Calculated properties

- stannous oxide (SnO), In(Sn) defect in a sheet, 5.56% In substitution: DFT (PBEsol) geometric thickness (center to center of the outermost atoms) 2.384 Å, avg. dopant–NN distance (4 neighbors) 2.216 Å, relative variation of the area per atom 0.497 %
- Bi2Sb2Se3Te3, neutral V(Se) defect (site 2 of 3) in a sheet, simulation box of 20 atoms: DFT (PBEsol) geometric thickness (center to center of the outermost atoms) 7.329 Å, mean outward displacement of first-shell atoms from the defect site -0.049 Å, maximum host-atom displacement 0.103 Å
- HfSTe, neutral Hf vacancy in a sheet, under +2% of biaxial strain in its plane, 36-atom cell: DFT (PBE) geometric thickness (center to center of the outermost atoms) 3.326 Å, mean outward displacement of first-shell atoms from the defect site 0.275 Å, maximum host-atom displacement 0.275 Å
- HfTiS2Se2, In(Hf) defect in a sheet, 25% In substitution: DFT (PBE) geometric thickness (center to center of the outermost atoms) 3.132 Å, avg. dopant–NN distance (6 neighbors) 2.712 Å, relative variation of the area per atom 0.146 %
- Sb2Se2Te, neutral Se vacancy (3-fold site) in a sheet, under +1.5% of biaxial strain in its plane, 35-atom cell: DFT (PBE) geometric thickness (center to center of the outermost atoms) 6.845 Å, mean outward displacement of first-shell atoms from the defect site 0.053 Å, maximum host-atom displacement 0.075 Å
- YCI, neutral V(Y) defect in a sheet, simulation box of 24 atoms: r2SCAN meta-GGA geometric thickness (center to center of the outermost atoms) 6.998 Å, mean outward displacement of first-shell atoms from the defect site 0.135 Å, maximum host-atom displacement 0.186 Å
- gallium(II) telluride (GaTe), neutral Ga(Te) defect in a sheet, simulation box of 36 atoms: DFT (PBEsol) geometric thickness (center to center of the outermost atoms) 5.039 Å, mean outward displacement of first-shell atoms from the defect site 0.063 Å, maximum host-atom displacement 0.090 Å
- germanium(IV) sulfide (GeS2), In(Ge) defect in a sheet, 12.5% In substitution: DFT (PBEsol) geometric thickness (center to center of the outermost atoms) 3.139 Å, avg. dopant–NN distance (4 neighbors) 2.463 Å, relative variation of the area per atom 0.925 %
- ScSbSeTe2, neutral Te(Sb) defect in a sheet, simulation box of 35 atoms: r2SCAN meta-GGA geometric thickness (center to center of the outermost atoms) 7.248 Å, mean outward displacement of first-shell atoms from the defect site 0.191 Å, maximum host-atom displacement 0.590 Å
- H2NiO2 [P-3m1], sheet, 3 layers: r2SCAN+rVV10 geometric thickness (center to center of the outermost atoms) 12.88 Å, mean spacing of neighbouring layers 4.465 Å
- Bi2Sb2SeS3Te2, neutral S(Sb) defect (3-fold site) in a sheet, simulation box of 20 atoms: DFT (PBE) geometric thickness (center to center of the outermost atoms) 7.496 Å, mean outward displacement of first-shell atoms from the defect site 0.135 Å, maximum host-atom displacement 0.853 Å
- WMo2S6 (tungsten molybdenum sulfide), neutral V(W) defect in a sheet, simulation box of 36 atoms: DFT (PBEsol) geometric thickness (center to center of the outermost atoms) 3.142 Å, mean outward displacement of first-shell atoms from the defect site 0.037 Å, maximum host-atom displacement 0.048 Å
- H4MgMnO4, sheet: DFT (PBEsol) (remark: not the ground state) geometric thickness (center to center of the outermost atoms) 4.040 Å, unit-cell parameter a 3.211 Å, lattice constant b 5.584 Å, mean nearest-neighbour (NN) distance of magnesium for a coordination number of 6 2.098 Å, mean nearest-neighbour (NN) distance of manganese for a coordination number of 6 2.163 Å
- ScTeI, Sb(Te) defect in a sheet, 25% Sb substitution: DFT (PBEsol) geometric thickness (center to center of the outermost atoms) 3.640 Å, avg. dopant–NN distance (3 neighbors) 2.863 Å, relative variation of the area per atom -3.827 %
- Pt3SSe5, neutral V(Pt) defect (next to 2 S and 4 Se) in a sheet, simulation box of 27 atoms: DFT-LDA geometric thickness (center to center of the outermost atoms) 2.733 Å, mean outward displacement of first-shell atoms from the defect site -0.310 Å, maximum host-atom displacement 2.141 Å
- GeBi2Se2Te2, neutral Ge vacancy in a sheet, 28-atom cell: DFT (PBE) geometric thickness (center to center of the outermost atoms) 10.84 Å, mean outward displacement of first-shell atoms from the defect site -0.217 Å, maximum host-atom displacement 0.235 Å